Computed values

Within LAK, LaLuAl<sub>2</sub>O<sub>6</sub> in No. 155 is found to have a calculated bandgap of 5.56 eV.
IrPt<sub>2</sub>Ni<sub>5</sub>Si<sub>8</sub> in No. 6 (-2.4% biaxial strain in the (001) plane) was studied in DFT-LDA, where its calculated bandgap equals 0.00 eV.
Within DFT (PBE), Pd<sub>3</sub>AuInSn in No. 156 is found to have a mean atomic volume of 17.6 Å³ per atom.
Within DFT (PBE), CuGaS<sub>2</sub> (copper gallium disulfide) in No. 156 (-1% biaxial strain in the (0001) plane) is found to have a density of electronic states g(E) within roughly 0.2 eV on either side of the Fermi level of 0.100 states/eV per atom.
chalcopyrite copper aluminum telluride (+2.4% uniaxial strain along [110], other dimensions held) was studied in SevenNet-l3i5 (machine-learned potential), where its softest optical mode frequency at q = 0 (negative if unstable) equals 58.44 cm⁻¹.
Within TPSS, ordered Si<sub>2.5</sub>Ge<sub>0.5</sub>C<sub>2</sub> in No. 44 is found to have a ΔE<sub>f</sub> of -0.06 eV/atom.
Within DFT (PBE), ordered In<sub>0.8</sub>Ga<sub>0.2</sub>P<sub>0.4</sub>Sb<sub>0.6</sub> in No. 160 (+0.8% uniaxial strain along [0001]) is found to have a mean atomic volume of 31.2 Å³ per atom.
Hf4ZrN5 in R-3m (+3% biaxial strain in the (010) plane, other dimensions held) was studied in DFT (PBEsol), where its density of electronic states g(E) within roughly 0.2 eV on either side of the Fermi level equals 0.324 states/eV per atom, its strain-induced change in total energy equals 39.73 meV per atom and its mean in-plane stress (negative in compression) equals 17.41 GPa.
La<sub>2</sub>TiRuO<sub>6</sub> in No. 123 (at 2 GPa) was studied in DFT (r2SCAN), where its change in cell volume equals -0.958 %.
Within DFT (r2SCAN), SnSi<sub>11</sub> in No. 115 (+3% biaxial strain in the (001) plane) is found to have a strain-induced change in total energy of 19.10 meV per atom and a mean in-plane stress (negative in compression) of 4.649 GPa.
InB<sub>5</sub>N<sub>3</sub>P<sub>3</sub> in No. 187 was studied in DFT-LDA (remark: doubtful), where its density of electronic states g(E) within roughly 0.4 eV on either side of the Fermi level equals 0.067 states/eV per atom.
Within DFT (PBEsol), LuGaAl<sub>2</sub>O<sub>6</sub> in No. 146 (+2.4% biaxial strain in the (10-10) plane) is found to have a calculated bandgap of 3.21 eV.
BaPdS<sub>2</sub> in No. 74 was studied in DFT (r2SCAN), where its crystal density equals 5.685 g cm⁻³, its avg. NN distance r<sub>NN</sub> equals 2.608 Å, its cell parameter a equals 6.978 Å, its lattice constant b equals 12.48 Å, its unit-cell parameter c equals 4.132 Å and its mean distance d<sub>avg</sub> of the 4 nearest atoms from the Ba site equals 3.205 Å.
Within DFT (PBEsol), LaP<sub>5</sub> (lanthanum pentaphosphide) in No. 11 (remark: doubtful: this method may have relaxed the cell to another structure than the given one) is found to have a mean atomic volume of 19.8 Å³ per atom.
ordered Sn<sub>0.125</sub>Si<sub>0.375</sub>Ge<sub>0.5</sub> in No. 156 (-1% biaxial strain in the (11-20) plane) was studied in GFN1-xTB (tight binding), where its mean atomic volume equals 24.1 Å³ per atom.
Within MACE-MPA-0 (machine-learned potential), NbHfPb$_2$O$_6$ in Pmm2, No. 25 is found to have a ΔE<sub>f</sub> of -2.40 eV/atom.
Within DFT (PBE), AgMgAsS<sub>3</sub> in No. 9 is found to have an electron effective mass m* of 0.54 m₀.
Within MACE-MPA-0 (machine-learned potential), K<sub>2</sub>MnPI in No. 46 (+3% biaxial strain in the (100) plane) (remark: not the ground state) is found to have a strain-induced change in total energy of 6.342 meV per atom and a mean in-plane stress (negative in compression) of 0.948 GPa.
WMoSe2Te2 in P-6m2 was studied in rev-vdW-DF2, where its direction-averaged hole mass m<sub>h</sub> (harmonic mean) equals 0.627 m₀, its shear modulus (VRH average) equals 35.01 GPa, its aggregate Young's modulus Y (VRH) equals 83.67 GPa, its C<sub>11</sub> equals 157.3 GPa and its C<sub>12</sub> equals 32.46 GPa.
Na<sub>6</sub>GeS in No. 187 was studied in PET-OMat-S (machine-learned potential) (remark: without LO-TO splitting), where its highest Γ-point phonon frequency equals 195 cm⁻¹.
Li<sub>2</sub>Sr<sub>2</sub>Mg<sub>2</sub>O<sub>5</sub> in No. 164 was studied in HSE06@PBE, where its calculated minimum direct band gap equals 5.298 eV.
Ca<sub>3</sub>PbS in No. 221 (at 1 GPa) was studied in RPBE+D3, where its calculated bandgap equals 0.00 eV.
An ultrathin sheet of Hf<sub>3</sub>SnS<sub>8</sub> was studied in DFT (r2SCAN), where its electron affinity χ equals 6.35 eV.
Hg<sub>2</sub>MgSTe<sub>2</sub> in No. 44 (+2% uniaxial strain along [100]) was studied in MACE-MPA-0 (machine-learned potential), where its mean atomic volume equals 32.9 Å³ per atom.